Calculated properties

formula, case, method, work function φ [eV]
Te₈Ti₃Zr, "neutral Te vacancy (next to 2 Ti and 1 Zr) in a sheet, supercell of 36 atoms", r²SCAN+rVV10, 4.84